Calculated properties

RPBE ΔSCF on r²SCAN+rVV10 geometries run on Mo(110) (clean surface), surface Mo atom (bonded to 10 Mo, and to 2 C of the adsorbate; 0.2 Å above the adsorbate-free surface's top heavy atom) beside intact adsorbed pyrrole, θ = 0.89 nm⁻² (remark: its lab check passed, but had no case like this) finished: Mo 3d5/2 BE (vs. EF, one-point calibration to experiment) = 227.94 eV, XPS chemical shift of Mo 3d5/2 from the substrate component = 0.05 eV